When the (110) surface of Cd2HgSSe2 (Cmc21) (12.8 Å film) is calculated with r²SCAN+D3(BJ)-ATM, the electron affinity χ is 4.47 eV.